Calculated properties

| crystal | functional | remark | bond dissociation energy (BDE) at 0 K [eV] |
|---|---|---|---|
| dissociation of gaseous SnF(OH)₃ into SnF(OH)₂ and OH | r2SCAN-D4//ωB97X-D3(BJ) | not checked against measurements | 3.50 |
| the gas-phase dissociation SnH2(OH)2 → SnH2(OH) + OH | PBE0-D3(BJ)//ωB97X-D3(BJ) | not checked against measurements | 3.80 |